compound  symmetry  method  bulk modulus [GPa]
manganese cobalt silicide MnCoSi4  Cmce, No. 64  r²SCAN  189
K14TlY10Sc5S30  C2/m  r²SCAN  49
hafnium titanium nitride Hf5TiN5  C2/m, No. 12  r²SCAN  247
thallium copper selenide TlCuSe4  P212121, No. 19  r2SCAN+rVV10  28
Sr3Ti3O8  Pmma  r²SCAN  149
zinc platinum tin oxide Zn2Pt2SnO8  Pnnm, No. 58  r²SCAN  189
gallium aluminum vanadium oxide Ga2AlV3O12  P-1, No. 2  r²SCAN  168
Pt6AsS11  P2/m  r²SCAN  33
SnGe2Si5  R-3m, No. 166  r²SCAN  80
AlBeKAsP  Imm2, No. 44  r2SCAN+rVV10  43
Ca2PtZn2P3  P63/mmc  r²SCAN  86
potassium germanide K3Ge  P1, No. 1  r²SCAN  4